Formula & Symmetry & Method & Remark & Highest optical phonon frequency at Γ [cm⁻¹] \\
\hline
Nb$_6$V$_3$O$_{11}$ & No. 164 & r2SCAN+U & without LO-TO splitting & 652 \\
Ti$_2$GeO$_6$ & No. 136 & r²SCAN & without LO-TO splitting & 815 \\
CaMg5Ta2O2N6 & Imm2 & r²SCAN & without LO-TO splitting & 808 \\
SrB$_2$O$_4$ (strontium metaborate) & No. 56 & r2SCAN0 & without LO-TO splitting & 1470 \\